Calculated properties

Within r²SCAN, ordered SrPdMnSi0.5Ge1.5 [C2] is found to have a magnetic moment per atom of 0.7 μ_B/atom.
Within r²SCAN, Ba1 Co1 Cu2 O4 [P4/mmm] (remark: doubtful: the run may have ended in a false, metastable or unconverged electronic or spin state) is found to have a magnetic moment per atom of 0.3 μ_B/atom.
Within LDA, Cu1 Ir1 Ni1 [P3m1] is found to have a magnetic moment per atom of 0.1 μ_B/atom.
Within rSCAN, Fe1 Hf1 S2 [P-31m] (remark: not the ground state) is found to have a magnetic moment per atom of 0.6 μ_B/atom.
Ba2 Bi1 O6 Os1 [R-3] (under 1.5 GPa pressure) was studied in r²SCAN+SOC (remark: not the ground state), where its magnetic moment per atom equals 0.3 μ_B/atom.
As measured, unstrained Al1 Co1 Mn2 (inverse Heusler, F-43m) has a saturation moment per atom of 0.5 μB. Al1 Co1 Mn2 [F-43m] (+0.5% axial strain in the [001] direction) was studied in HLE17, where its magnetic moment per atom equals 2.1 μ_B/atom.
Al1 Co2 Ni1 [P4/mmm] ([110] axis strained by -3%, remaining dimensions unchanged) was studied in GGA-PBEsol, where its magnetic moment per atom equals 0.7 μ_B/atom.
Measurements on unstrained CoMnO3 (ilmenite, R-3) find a saturation moment per atom of 0.144 μB (extrapolated to 0 K and infinite field). Within SOGGA, CoMnO3 [R3] (on the lattice of CoNbO3) is found to have a magnetic moment per atom of 0.6 μ_B/atom.
Within r²SCAN, Co1 F6 Sr1 [R-3m] (+1.5% axial strain in the [1-100] direction) is found to have a magnetic moment per atom of 0.6 μ_B/atom.
Experiment gives unstrained Fe3Ge (cubic L1_2 (ε1), Pm-3m) a saturation moment per atom of 1.65 μB (0 K). Within LDA, L12 Fe3Ge (-1% axial strain in the [111] direction) is found to have a magnetic moment per atom of 1.5 μ_B/atom.
L12 VPd3 (+2.4% isotropic strain within the (111) plane) was studied in r²SCAN+SOC (remark: not the ground state), where its magnetic moment per atom equals 0.4 μ_B/atom.
Cr1 Mo1 Pt8 V2 [Fmmm] was studied in LDA (remark: not the ground state), where its magnetic moment per atom equals 0.1 μ_B/atom.